Simulation summary

Q: What does DFT-r2SCAN give for C at an interstitial site (C$_{\mathrm{i}}$) in tetragonal copper dialuminide (CuAl$_2$) (I4/mcm, No. 140) (θ-phase supercell with 96 lattice sites)?
A: The highest principal value of the elastic dipole tensor is 7 eV.